formula, space group, case, method, remark, result, experiment
La2Ni2Zn, Immm, -, r2SCAN, -, formation enthalpy -0.3 eV atom⁻¹, -
Ag4Ga4Se7S, P1, -, rev-vdW-DF2, doubtful: it includes the strain energy of another functional's geometry, formation enthalpy -0.4 eV atom⁻¹, -
TlGeSbBr6, P312, "(11-20) surface plane, 7.1 Å film", HISS, "doubtful: the cells may differ in a second way, such as a distortion that only some of them made, so their differences needn't come from the stated change", computed lowest direct bandgap 3.585 eV, -
stannite Cu2ZnGeS4, I-42m, -, r²SCANh, -, computed largest E_g near the Fermi energy 1.478 eV; computed gap between the highest occupied and lowest unoccupied levels 1.478 eV, "band gap 2.25 eV (stannite, 300 K, direct)"
TaNb2SiC4, P3m1, "neutral C interstitial, 32-atom cell", LDA, -, density of states within about 0.4 eV of the Fermi energy 0.365 states/eV per atom, -
NaTl2CrCl6, P-3m1, -, HISS, -, computed band gap 4.5 eV, -
LiFeO3, P1, "Ru substituting for Fe (site 2 of 2), 1 in 6", r²SCAN+rVV10, not the ground state, computed largest E_g near the Fermi energy 0.284 eV; computed gap between the highest occupied and lowest unoccupied levels 0.000 eV, -
Mg2MnI4Br2, C2/m, -, r²SCAN+rVV10, -, K_0 18 GPa, -
WPt3Cu2, P4/mmm, -, EAM (force field), doubtful: it relaxed to a cell whose proportions differ from the given one's by over 8%, lowest q = 0 optical phonon frequency ν_opt (minus sign if imaginary) 56.41 cm^-1, -
HfTiSnS6, Cm, "atomically thin sheet, 1 layer", r2SCAN, -, computed lowest direct bandgap 1.192 eV, -
Ti4CoPd, P4/mmm, -, HSE06, -, computed band gap 0.0 eV, -
BaHfAs2O8, P-3, "Sb substituting for As, 1 in 6", r2SCAN, -, lattice constant a 5.355 angstrom; lattice parameter c 7.637 angstrom; average distance from the dopant site to its 4 nearest neighbors 1.873 angstrom; change in cell volume per atom 2.308 %, -